Computed values

The (001) surface of CaAuAl2 (Cmcm) (3.5 Å film) was studied in HSEsol (remark: doubtful: it includes the strain energy of another functional's geometry), where its surface energy equals 1.39 J/m².

Within SevenNet-0 (machine-learned potential), a neutral Zn-on-Fe antisite defect (14-fold site) in tetragonal Fe₈Zn intermetallic (I4/mmm) (27-atom supercell, Zn-rich conditions) is found to have a defect formation energy of -0.44 eV.